First-principles data

Within r²SCAN, the V<sub>Ga</sub>-Si<sub>Ga</sub> complex in gallium nitride (charge 0, C1 symmetry, local vibrational mode: the 7th highest of 7, in a phonon gap) (remark: the ground state's spin is unsure) is found to have a mode kinetic energy fraction on the defect Si of 0.43, a fraction of the mode's kinetic energy on an N atom 1.80 Å from the defect's Si (largest fraction among 3 such atoms) of 0.11, a proportion of the vibrational mode's kinetic energy carried by an N neighbour 1.80 Å away from the Si of the defect (2nd greatest share of 3 such neighbours) of 0.08, a kinetic energy distribution (KED) fraction for the 3rd most contributing of 3 N atoms located 1.80 Å from the defect Si of 0.04, a kinetic energy fraction of the mode localized on a Ga atom near the defect of 0.03 and a kinetic energy fraction of the mode localized on a N atom near the defect of 0.03.
Within r²SCAN, Te<sub>Cd</sub> in cadmium telluride (charge +2, atom: Te with 4 Te at 2.95 to 2.98 Å, part of the defect) is found to have a net Bader charge on Te in the ground state of 0.39 e.
Within r²SCAN+rVV10 on rev-vdW-DF2 geometries, an ordered monolayer of the carboxylic acid C19H38O2 (R-COOH → RCOO* + ½ H2, R = octadecyl) on clean RuAl(110) surface (remark: not checked against measurements; r2SCAN+rVV10's magnetism here may be an artefact; a small difference, which magnifies errors) is found to have a reaction energy per additional molecule as coverage goes from 3.19 to 3.99 nm⁻² (negative if favourable) of -3.0 eV and a reaction energy per additional molecule as coverage goes from 3.99 to 5.32 nm⁻² (negative if favourable) of -3.2 eV.
Within HSE06 on r²SCAN geometries, a Ga atom (bonded to 5 O; 3.63 Å from the defect) at an O vacancy with one H 2.1 Å away (charge -1; as H on metal; the missing O was bonded to 1 In, 1 Ga and 1 Zn; the metals nearest to the vacant site are Zn at 1.5 Å, Ga at 1.6 Å, In at 2.4 Å, Ga at 3.1 Å and Zn at 3.3 Å) in amorphous In-Ga-Zn oxide (In:Ga:Zn = 1:3:2) (remark: such values missed their lab check; a learned potential made the glass; the structure isn't a minimum in HSE06; metals trap two of the electrons, and in HSE06 such forms are almost never as stable as charge +1) is found to have a ⁷¹Ga C_Q of -24.3 MHz.